Calculated properties

compound & space group & system & functional & surface energy [J/m²] \\
\hline
tetragonal intermetallic Ti₄VGa₃ & I4/mmm & (001) face & r2SCAN & 2.03 \\
orthorhombic Y₄SiC₂ & Cmcm & (001) face & r2SCAN+rVV10 & 1.27 \\